Q: What does hybrid DFT (HSE06) give for an interstitial molybdenum atom in wurtzite gallium mononitride (No. 186) (charge +2, spin 1, about Cs symmetry, nucleus: Ga with 4 N at 1.94 to 1.96 Å, 3.68 Å from the atom with the most spin, mean of 2 alike) (remark: the isotropic part lacks core polarization)?
A: The gallium-69 hyperfine parameter along the principal axis of weakest coupling is 27.0 MHz, the ⁶⁹Ga principal hyperfine coupling constant (second largest in magnitude) is 27.4 MHz and the gallium-69 hyperfine parameter along the principal axis of strongest coupling is 32.4 MHz.